Relaxed structures from a DFT study of these cases:
- S on Si's site with added H near the interface of Si3N4 on Si(001)
- S on Si's site near the interface of Si3N4 on Si(001)

They can include metastable forms and reference structures, such as a clean host or a free molecule. Learned potentials proposed many of the starting structures, and made any amorphous part.

A periodic cell (H19N72SSi162, charge +3), relaxed in r2SCAN:
254
Lattice="11.5491 0 0 0 11.5491 0 0.5542 0.4135 28.1478" pbc="T T T"
N 6.856 3.519 0.026
Si 6.566 8.943 0.049
N 11.403 5.021 0.089
N 6.56 10.631 0.125
H 0.091 5.993 0.252
N 4.035 3.928 0.463
N 4.156 0.212 0.572
Si 9.716 0.452 0.793
Si 9.925 4.545 0.977
Si 9.722 8.459 0.97
Si 2.477 3.452 1.143
Si 5.637 3.787 1.211
Si 2.548 11.509 1.236
Si 2.804 7.712 1.316
Si 5.643 11.404 1.412
Si 5.202 7.822 1.538
Si 9.965 2.358 2.213
Si 2.115 5.651 2.332
Si 9.764 6.38 2.369
Si 5.877 5.797 2.5
Si 9.624 10.198 2.479
Si 5.986 1.905 2.573
Si 2.151 9.621 2.568
Si 2.26 1.793 2.701
Si 5.706 9.662 2.926
Si 8.031 2.147 3.713
Si 0.174 6.038 3.689
Si 0.192 2.129 3.783
Si 7.865 6.035 3.757
Si 0.086 9.865 3.761
Si 3.955 5.755 3.874
Si 7.817 9.829 3.942
Si 4.138 1.914 4.048
Si 3.825 9.715 4.212
Si 0.166 4.093 5.097
Si 7.915 4.064 5.099
Si 0.147 7.904 5.131
Si 0.147 0.204 5.186
Si 7.878 0.253 5.21
Si 7.84 7.866 5.228
Si 4.032 3.911 5.286
Si 3.933 7.678 5.305
Si 3.988 0.103 5.482
Si 2.046 4.012 6.542
Si 6.005 4.014 6.54
Si 9.809 4.04 6.501
Si 9.79 7.829 6.547
Si 9.786 0.156 6.59
Si 2 7.825 6.594
Si 5.916 7.816 6.579
Si 1.995 0.181 6.675
Si 5.998 0.165 6.667
Si 9.778 2.134 7.897
Si 2.031 5.91 7.936
Si 5.952 5.91 7.938
Si 9.781 5.916 7.936
Si 5.956 9.731 7.949
Si 9.774 9.74 7.937
Si 2.017 2.137 7.963
Si 5.958 2.129 7.954
Si 2.043 9.741 7.953
Si 3.989 2.131 9.262
Si 7.877 2.132 9.303
Si 11.658 2.118 9.315
Si 3.987 5.941 9.251
Si 7.85 5.917 9.317
Si 11.695 5.902 9.32
Si 4 9.74 9.268
Si 7.854 9.704 9.33
Si 11.69 9.725 9.326
Si 3.998 11.701 10.541
Si 7.884 0.161 10.57
Si 11.677 0.156 10.6
Si 3.983 4.055 10.636
Si 7.831 4.032 10.728
Si 11.655 4.019 10.715
Si 4.002 7.817 10.67
Si 7.829 7.785 10.743
Si 11.667 7.792 10.714
Si 2.09 11.684 11.897
Si 5.928 11.692 11.859
Si 2.096 4.014 12.035
Si 9.773 11.653 11.954
Si 5.84 4.065 12.071
Si 9.755 4.056 12.09
Si 5.87 7.789 12.115
Si 9.757 7.771 12.1
Si 2.089 7.855 12.056
Si 5.885 2.038 13.225
Si 9.781 2.044 13.246
Si 2.1 2.023 13.275
Si 9.772 9.747 13.34
Si 2.037 9.836 13.327
Si 5.974 9.838 13.264
Si 1.812 5.919 13.39
Si 5.859 5.881 13.619
Si 9.737 5.909 13.582
Si 7.817 2.009 14.538
Si 4.033 10.046 14.521
Si 11.718 2.003 14.6
S 4.013 2.109 14.633
H 2.926 5.705 14.677
Si 7.851 9.727 14.672
Si 11.674 9.774 14.704
Si 7.788 5.847 14.955
Si 11.658 5.926 15.013
Si 4.279 5.982 15.487
Si 7.863 11.707 15.915
Si 4.132 8.33 16.015
Si 11.601 11.713 16.022
Si 3.993 0.318 16.073
Si 7.834 3.737 16.081
Si 11.717 3.779 16.088
Si 7.769 7.881 16.165
Si 11.817 7.996 16.244
H 9.601 9.8 17.123
Si 9.667 0.676 17.31
Si 9.783 3.141 17.296
Si 9.733 8.316 17.331
Si 1.94 0.276 17.386
Si 2.335 8.706 17.391
Si 6.063 11.752 17.374
Si 4.008 4.269 17.507
Si 5.923 8.591 17.479
Si 6.212 3.214 17.722
Si 1.751 3.318 17.784
N 6.051 10.195 18.178
N 2.115 10.284 18.231
N 6.326 1.554 18.471
N 1.594 1.654 18.485
N 2.755 7.42 18.509
N 5.632 7.417 18.726
N 9.803 3.997 18.873
N 1.278 4.561 18.941
H 11.572 7.189 18.88
H 6.736 10.184 18.945
N 6.701 4.353 18.977
H 6.442 6.877 19.016
N 4.018 5.048 19.255
Si 4.163 6.875 19.386
N 11.137 9.9 19.431
Si 9.926 11.16 19.433
Si 1.338 7.34 19.524
Si 9.822 8.721 19.637
Si 8.257 4.071 19.713
Si 11.298 4.254 19.784
Si 1.25 10.17 19.787
Si 0.777 1.372 20.081
N 8.753 10.082 20.142
N 10.667 0.883 20.241
Si 6.453 1.666 20.246
Si 5.422 4.272 20.2
Si 2.393 4.886 20.282
H 10.043 1.644 20.492
N 1.658 8.74 20.506
N 7.847 2.617 20.632
N 5.126 2.69 20.69
N 0.526 2.944 20.664
N 1.729 6.345 20.805
H 4.043 10.323 20.844
N 1.601 11.541 20.805
N 9.295 7.755 20.987
H 6.144 8.677 21.019
N 8.407 5.047 21.119
N 4.131 7.123 21.133
N 10.955 5.07 21.285
N 6.008 0.545 21.505
Si 2.572 7.74 21.521
N 5.769 5.136 21.619
H 6.534 5.799 21.579
Si 8.358 9.211 21.628
Si 9.607 6.159 21.715
N 6.63 9.205 21.74
N 3.121 4.37 21.758
N 4.002 10.39 21.863
Si 8.326 3.58 22.025
Si 11.264 3.49 22.068
Si 4.904 1.776 22.166
Si 4.283 5.702 22.217
Si 2.67 11.464 22.239
N 3.188 1.571 22.34
Si 5.711 10.555 22.31
N 9.807 2.763 22.389
H 11.598 8.812 22.559
Si 2.527 3.096 22.826
H 11.037 11.557 22.803
N 11.316 7.964 23.04
N 2.426 8.079 23.103
N 0.848 3.038 23.214
N 8.98 9.528 23.242
N 9.31 6.41 23.437
N 8.008 3.795 23.72
N 5.459 2.022 23.809
N 2.115 10.83 23.8
N 10.908 11.511 23.813
N 8.237 0.931 23.855
Si 9.123 2.395 23.921
N 4.235 5.944 23.904
Si 1.118 7.422 23.929
Si 9.836 8.075 23.853
N 6.067 10.811 24.005
N 1.379 5.777 24.06
H 4.455 7.91 24.239
Si 9.246 11.072 24.191
N 3.117 3.531 24.344
Si 2.686 9.24 24.325
Si 6.605 0.868 24.451
H 0.62 5.266 24.508
Si 8.405 5.316 24.5
Si 2.838 5.197 24.746
N 4.321 8.816 24.676
Si 12.003 2.738 24.843
Si 0.816 11.534 24.778
N 7.056 6.295 24.884
Si 5.51 5.637 25.023
N 10.299 2.501 25.078
Si 4.485 2.788 25.069
N 1.42 8.423 25.319
Si 5.574 9.756 25.297
N 1.317 1.48 25.523
N 10.114 8.391 25.564
N 5.249 4.135 25.786
N 11.963 4.09 25.886
N 8.822 10.83 25.861
N 9.126 4.87 26.022
N 11.91 10.703 26.147
N 6.585 0.999 26.188
N 3.936 1.728 26.309
Si 10.327 3.717 26.258
N 6.992 8.833 26.281
Si 11.681 9.027 26.27
Si 6.778 7.071 26.449
Si 8.831 9.218 26.363
N 2.822 5.331 26.477
N 4.748 10.571 26.515
N 5.199 6.516 26.563
Si 2.317 1.711 26.941
Si 5.041 0.624 27
H 4.049 10.026 27.002
Si 8.009 11.932 27.037
Si 4.449 5.057 27.071
Si 1.422 4.573 27.157
H 10.308 3.247 27.64
Si 8.584 5.07 27.689
N 7.796 6.573 27.693
Si 12.006 11.069 27.827
N 9.04 1.332 27.897
N 2.06 3.177 27.932
H 2.978 8.308 28.033
N 11.613 9.24 28.032
N 2.043 11.879 27.992
H 7.752 2.965 28.119
H 8.39 7.301 28.081
N 8.847 8.992 28.069

A periodic cell (H19N72SSi162, charge +2, net moment 1 μB), relaxed in r2SCAN:
254
Lattice="11.5491 0 0 0 11.5491 0 0.5542 0.4135 28.1478" pbc="T T T"
N 6.863 3.519 0.019
N 11.403 5.022 0.091
Si 6.567 8.944 0.05
N 6.559 10.632 0.119
H 0.105 5.987 0.267
N 4.044 3.924 0.46
N 4.163 0.217 0.57
Si 9.718 0.45 0.794
Si 9.926 4.549 0.979
Si 9.723 8.457 0.972
Si 2.487 3.449 1.143
Si 5.648 3.785 1.209
Si 2.556 11.507 1.235
Si 2.826 7.708 1.315
Si 5.651 11.406 1.411
Si 5.22 7.819 1.545
Si 9.976 2.358 2.211
Si 2.135 5.648 2.333
Si 9.777 6.38 2.373
Si 5.897 5.793 2.504
Si 9.639 10.196 2.48
Si 6.004 1.905 2.573
Si 2.175 9.617 2.564
Si 2.279 1.792 2.699
Si 5.728 9.664 2.927
Si 8.05 2.143 3.719
Si 0.196 6.037 3.687
Si 0.214 2.133 3.774
Si 7.885 6.031 3.766
Si 0.111 9.86 3.752
Si 3.976 5.752 3.878
Si 4.158 1.912 4.048
Si 7.839 9.828 3.951
Si 3.848 9.712 4.212
Si 0.198 4.091 5.094
Si 7.947 4.06 5.109
Si 0.181 7.902 5.127
Si 0.19 0.203 5.166
Si 7.915 0.25 5.221
Si 7.872 7.863 5.238
Si 4.06 3.908 5.29
Si 3.963 7.677 5.309
Si 4.019 0.1 5.481
Si 2.076 4.011 6.548
Si 6.035 4.01 6.545
Si 9.851 4.037 6.504
Si 9.834 7.825 6.548
Si 9.849 0.153 6.575
Si 2.031 7.821 6.598
Si 5.947 7.813 6.586
Si 2.026 0.178 6.671
Si 6.027 0.161 6.67
Si 9.855 2.121 7.888
Si 2.067 5.908 7.945
Si 5.988 5.906 7.945
Si 9.842 5.912 7.94
Si 9.852 9.746 7.925
Si 2.054 2.13 7.964
Si 5.997 2.124 7.959
Si 2.08 9.743 7.953
Si 5.994 9.73 7.955
Si 4.022 2.129 9.266
Si 7.949 2.106 9.266
Si 11.717 2.132 9.344
Si 0.197 5.897 9.35
Si 4.023 5.937 9.261
Si 7.905 5.914 9.3
Si 4.031 9.734 9.273
Si 7.928 9.721 9.289
Si 0.198 9.706 9.352
Si 4.025 11.697 10.545
Si 7.927 0.155 10.565
Si 4.011 4.048 10.646
Si 11.719 11.701 10.607
Si 7.939 3.997 10.669
Si 4.023 7.816 10.682
Si 7.93 7.816 10.684
Si 0.215 4.026 10.77
Si 0.218 7.777 10.763
Si 2.122 11.676 11.914
Si 5.962 11.69 11.854
Si 5.95 4.025 11.953
Si 5.972 7.846 12.001
Si 9.81 11.651 11.959
Si 2.186 4.071 12.144
Si 9.824 4.057 12.089
Si 9.819 7.765 12.097
Si 2.162 7.771 12.159
Si 5.93 2.047 13.201
Si 2.146 2.025 13.285
Si 9.821 2.046 13.25
Si 6.165 5.905 13.298
Si 9.798 9.739 13.341
Si 2.063 9.814 13.325
Si 5.991 9.834 13.261
Si 9.828 5.907 13.589
Si 2.154 5.893 13.714
Si 7.845 2.01 14.531
Si 4.042 10.016 14.534
Si 11.753 2.01 14.613
S 4.05 2.098 14.636
H 5.03 5.691 14.586
Si 7.867 9.725 14.665
Si 11.696 9.766 14.711
Si 7.856 5.85 14.902
Si 11.744 5.923 15.012
Si 3.753 5.951 15.567
Si 7.857 11.708 15.909
Si 4.069 8.287 16.024
Si 11.601 11.71 16.021
Si 3.986 0.303 16.072
Si 7.803 3.75 16.062
Si 11.701 3.789 16.105
Si 7.741 7.868 16.14
Si 11.803 7.984 16.259
H 9.569 9.796 17.136
Si 9.658 0.681 17.303
Si 9.752 3.149 17.286
Si 9.704 8.309 17.317
Si 1.921 0.273 17.405
Si 2.303 8.728 17.409
Si 6.043 11.749 17.358
Si 3.891 4.29 17.503
Si 5.882 8.568 17.458
Si 6.148 3.24 17.693
Si 1.714 3.296 17.809
N 6.035 10.182 18.15
N 2.095 10.294 18.267
N 1.549 1.634 18.512
N 6.284 1.567 18.452
N 2.726 7.449 18.543
N 5.609 7.42 18.739
N 9.767 3.999 18.874
H 11.537 7.198 18.902
H 6.738 10.161 18.9
N 6.657 4.356 18.967
N 1.24 4.557 18.962
H 6.411 6.858 19.004
N 3.969 5.058 19.269
Si 4.136 6.884 19.392
N 11.108 9.9 19.435
Si 9.895 11.159 19.426
Si 1.305 7.354 19.542
Si 9.795 8.716 19.624
Si 8.215 4.073 19.703
Si 11.26 4.25 19.788
Si 1.216 10.174 19.806
Si 0.732 1.362 20.097
N 8.72 10.075 20.129
Si 6.415 1.673 20.225
Si 5.378 4.274 20.188
N 10.624 0.867 20.268
Si 2.36 4.898 20.287
H 10.002 1.63 20.516
N 1.615 8.748 20.539
N 7.809 2.622 20.628
N 5.087 2.691 20.682
N 0.48 2.935 20.671
N 1.697 6.353 20.821
H 4.013 10.317 20.848
N 1.56 11.541 20.835
N 9.274 7.756 20.986
H 6.132 8.696 21
N 8.373 5.049 21.114
N 4.106 7.127 21.142
N 10.924 5.069 21.29
N 5.982 0.549 21.495
Si 2.547 7.742 21.53
N 5.737 5.129 21.613
H 6.503 5.791 21.566
Si 8.338 9.213 21.62
Si 9.577 6.158 21.707
N 6.61 9.207 21.74
N 3.088 4.375 21.766
N 3.979 10.393 21.867
Si 8.295 3.581 22.018
Si 11.235 3.492 22.071
Si 4.88 1.779 22.159
Si 4.258 5.703 22.216
Si 2.646 11.465 22.245
N 3.165 1.572 22.349
Si 5.691 10.56 22.302
N 9.777 2.765 22.388
H 11.591 8.799 22.539
Si 2.503 3.099 22.827
H 11.028 11.556 22.803
N 11.307 7.967 23.047
N 2.417 8.076 23.115
N 0.824 3.042 23.219
N 8.965 9.531 23.236
N 9.29 6.416 23.432
N 7.986 3.801 23.72
N 5.443 2.022 23.804
Si 9.822 8.079 23.846
N 2.103 10.829 23.812
N 10.896 11.514 23.812
N 8.223 0.933 23.852
Si 9.101 2.402 23.919
N 4.219 5.943 23.907
Si 1.105 7.424 23.937
N 6.052 10.813 24
N 1.363 5.779 24.075
H 4.445 7.914 24.239
Si 9.233 11.074 24.185
N 3.099 3.53 24.347
Si 2.675 9.24 24.332
Si 6.591 0.87 24.445
H 0.604 5.267 24.52
Si 8.391 5.322 24.494
Si 2.825 5.196 24.749
N 4.311 8.816 24.684
Si 11.987 2.736 24.847
Si 0.802 11.533 24.781
N 7.042 6.299 24.882
Si 5.497 5.638 25.02
N 10.281 2.506 25.075
Si 4.472 2.788 25.064
N 1.411 8.422 25.328
Si 5.566 9.759 25.294
N 1.303 1.479 25.528
N 10.104 8.392 25.56
N 5.24 4.134 25.78
N 11.953 4.082 25.897
N 8.813 10.83 25.856
N 9.12 4.881 26.015
N 6.58 1.003 26.184
N 11.896 10.704 26.15
N 3.929 1.726 26.306
Si 10.312 3.721 26.256
N 6.986 8.834 26.28
Si 11.67 9.027 26.272
Si 6.768 7.072 26.447
Si 8.823 9.219 26.36
N 2.816 5.327 26.482
N 4.745 10.575 26.515
N 5.19 6.514 26.563
Si 2.312 1.708 26.942
Si 5.04 0.628 26.998
H 4.048 10.029 27.004
Si 8.006 11.933 27.032
Si 4.446 5.054 27.07
Si 1.418 4.567 27.162
H 10.273 3.249 27.636
Si 8.585 5.077 27.686
N 7.79 6.576 27.688
Si 12.005 11.067 27.83
N 9.041 1.324 27.895
N 2.061 3.173 27.936
H 3.002 8.305 28.031
N 11.612 9.236 28.033
N 2.045 11.874 27.992
H 7.762 2.966 28.113
H 8.382 7.305 28.077
N 8.848 8.993 28.067

A periodic cell (H19N72SSi162, charge +1), relaxed in r2SCAN:
254
Lattice="11.5491 0 0 0 11.5491 0 0.5542 0.4135 28.1478" pbc="T T T"
N 6.864 3.529 0.01
Si 6.571 8.953 0.041
N 11.406 5.031 0.085
N 6.557 10.641 0.107
H 0.109 5.994 0.275
N 4.043 3.928 0.448
N 4.158 0.222 0.556
Si 9.719 0.454 0.792
Si 9.929 4.552 0.975
Si 9.729 8.465 0.962
Si 2.487 3.456 1.138
Si 5.646 3.789 1.2
Si 2.552 11.512 1.227
Si 2.817 7.712 1.314
Si 5.645 11.411 1.399
Si 5.214 7.822 1.53
Si 9.974 2.357 2.213
Si 2.133 5.648 2.333
Si 9.777 6.381 2.37
Si 5.889 5.794 2.491
Si 9.639 10.193 2.481
Si 5.998 1.905 2.563
Si 2.165 9.621 2.565
Si 2.274 1.792 2.694
Si 5.717 9.666 2.913
Si 8.04 2.135 3.713
Si 0.192 6.024 3.691
Si 0.208 2.115 3.782
Si 7.876 6.022 3.753
Si 0.102 9.847 3.771
Si 3.975 5.743 3.874
Si 7.825 9.822 3.939
Si 4.154 1.9 4.043
Si 3.844 9.704 4.209
Si 7.931 4.05 5.099
Si 0.192 4.074 5.099
Si 0.172 7.878 5.145
Si 0.169 0.19 5.193
Si 7.895 0.239 5.215
Si 7.848 7.853 5.22
Si 4.056 3.895 5.285
Si 3.958 7.665 5.304
Si 4.011 0.09 5.483
Si 2.076 3.987 6.549
Si 6.026 3.989 6.548
Si 9.831 4.014 6.492
Si 9.794 7.795 6.536
Si 9.806 0.137 6.595
Si 2.038 7.793 6.608
Si 5.938 7.79 6.59
Si 6.017 0.145 6.678
Si 2.021 0.159 6.684
Si 9.803 2.118 7.902
Si 9.789 5.88 7.928
Si 9.806 9.702 7.919
Si 2.048 2.112 7.977
Si 5.981 2.107 7.972
Si 2.076 5.874 7.957
Si 5.973 5.879 7.953
Si 2.083 9.715 7.962
Si 5.984 9.706 7.959
Si 4.017 2.104 9.292
Si 7.906 2.099 9.318
Si 11.683 2.124 9.32
Si 7.868 5.824 9.336
Si 4.032 5.879 9.3
Si 11.706 5.902 9.291
Si 4.038 9.71 9.293
Si 7.9 9.655 9.32
Si 11.715 9.683 9.311
Si 11.703 11.672 10.55
Si 4.048 11.672 10.572
Si 7.933 11.66 10.558
Si 3.997 3.993 10.718
Si 11.673 4.053 10.694
Si 7.901 7.715 10.71
Si 4.04 7.778 10.692
Si 11.746 7.766 10.722
Si 7.793 3.95 10.81
Si 6.012 11.626 11.873
Si 9.827 11.638 11.939
Si 2.084 11.705 11.852
Si 2.056 4.101 12.042
Si 9.783 4.043 12.077
Si 5.96 7.646 12.067
Si 9.82 7.729 12.083
Si 2.141 7.79 12.109
Si 5.809 3.857 12.24
Si 9.874 2.037 13.236
Si 2.066 2.081 13.172
Si 6.096 9.692 13.169
Si 9.849 9.715 13.306
Si 2.1 9.848 13.267
Si 5.906 1.766 13.495
Si 5.854 5.797 13.635
Si 2.14 5.91 13.623
Si 9.804 5.884 13.588
H 3.361 2.139 13.899
Si 4.156 10.013 14.375
Si 7.968 1.939 14.531
Si 11.775 2.028 14.58
Si 7.941 9.685 14.651
Si 11.752 9.763 14.675
Si 7.822 5.8 14.93
Si 11.759 5.934 14.989
Si 3.997 6.003 15.21
Si 4.853 0.482 15.362
Si 4.127 8.337 15.935
Si 8.141 11.66 15.927
Si 11.676 11.713 15.964
Si 7.852 3.688 16.059
Si 11.722 3.805 16.083
Si 7.808 7.835 16.139
Si 11.852 8.002 16.238
S 3.351 1.534 16.443
H 9.605 9.801 17.149
Si 9.843 0.705 17.337
Si 9.803 3.158 17.292
Si 9.76 8.314 17.314
Si 6.295 11.733 17.259
Si 5.932 8.579 17.395
Si 2.365 8.78 17.36
Si 1.854 0.366 17.453
Si 3.935 4.288 17.465
Si 6.169 3.224 17.671
Si 1.716 3.356 17.806
N 6.078 10.194 18.072
N 2.146 10.369 18.232
N 6.34 1.548 18.41
N 1.423 1.692 18.547
N 2.789 7.497 18.5
N 5.656 7.464 18.711
N 9.795 4.022 18.878
N 6.687 4.36 18.942
H 11.599 7.264 18.88
H 6.709 10.151 18.881
N 1.246 4.604 18.975
H 6.46 6.9 18.966
N 4.008 5.108 19.252
Si 4.189 6.921 19.365
Si 1.373 7.41 19.507
N 11.16 9.921 19.462
Si 9.948 11.181 19.458
Si 9.842 8.736 19.617
Si 8.238 4.087 19.688
Si 11.277 4.289 19.799
Si 1.275 10.221 19.785
Si 0.697 1.4 20.137
N 8.757 10.088 20.113
Si 6.436 1.679 20.183
Si 5.4 4.291 20.151
Si 2.394 4.951 20.259
N 10.614 0.856 20.397
N 1.709 8.802 20.504
H 9.978 1.61 20.641
N 7.82 2.64 20.624
N 5.101 2.701 20.637
N 0.468 2.975 20.691
N 1.74 6.409 20.796
H 4.025 10.345 20.842
N 1.585 11.583 20.829
N 9.293 7.779 20.98
H 6.149 8.714 20.99
N 8.386 5.072 21.103
N 4.158 7.157 21.13
N 10.941 5.119 21.301
N 6 0.572 21.476
Si 2.601 7.784 21.51
N 5.757 5.123 21.599
H 6.528 5.78 21.553
Si 8.36 9.235 21.598
N 3.099 4.406 21.745
Si 9.585 6.184 21.699
N 6.63 9.237 21.72
N 3.996 10.42 21.861
Si 8.292 3.608 22.01
Si 4.898 1.805 22.127
Si 11.239 3.543 22.082
Si 4.284 5.72 22.195
Si 2.663 11.498 22.235
N 3.183 1.604 22.337
Si 5.71 10.587 22.284
N 9.781 2.812 22.394
H 11.598 8.822 22.517
Si 2.511 3.129 22.806
H 11.029 11.598 22.791
N 11.319 7.996 23.035
N 2.433 8.105 23.098
N 0.834 3.072 23.218
N 8.976 9.556 23.224
N 9.296 6.441 23.426
N 7.981 3.827 23.717
N 8.233 0.958 23.846
N 5.455 2.043 23.785
Si 9.832 8.104 23.832
N 2.119 10.857 23.805
N 10.906 11.538 23.803
Si 9.103 2.433 23.915
N 4.235 5.961 23.89
Si 1.122 7.45 23.914
N 6.066 10.834 23.987
N 1.376 5.805 24.063
H 4.459 7.935 24.216
Si 9.243 11.096 24.174
N 3.11 3.554 24.329
Si 2.689 9.265 24.318
Si 6.599 0.892 24.432
H 0.617 5.296 24.513
Si 8.398 5.346 24.487
Si 2.838 5.217 24.733
N 4.324 8.833 24.671
Si 11.993 2.758 24.84
Si 0.81 11.553 24.769
N 7.048 6.319 24.878
Si 4.479 2.805 25.044
Si 5.505 5.654 25.01
N 10.286 2.528 25.07
N 1.423 8.446 25.311
Si 5.578 9.778 25.277
N 1.306 1.5 25.521
N 10.113 8.411 25.549
N 5.247 4.149 25.769
N 8.818 10.847 25.845
N 11.958 4.106 25.888
N 9.125 4.901 26.01
N 11.901 10.722 26.138
N 6.584 1.019 26.173
Si 10.319 3.742 26.25
N 3.933 1.743 26.291
N 6.994 8.849 26.27
Si 11.68 9.045 26.256
Si 6.773 7.087 26.441
Si 8.831 9.235 26.35
N 2.824 5.341 26.47
N 4.75 10.591 26.496
N 5.196 6.526 26.558
Si 2.317 1.724 26.932
Si 8.008 0.396 27.023
Si 5.041 0.643 26.985
H 4.061 10.039 26.99
Si 4.451 5.063 27.06
Si 1.426 4.584 27.153
H 10.283 3.261 27.628
Si 8.587 5.088 27.681
N 7.795 6.588 27.684
Si 12.007 11.081 27.819
N 9.043 1.331 27.893
N 2.064 3.186 27.925
H 2.987 8.306 28.031
N 11.616 9.25 28.019
N 2.046 11.887 27.98
H 7.765 2.977 28.104
H 8.389 7.316 28.071
N 8.853 9.006 28.057
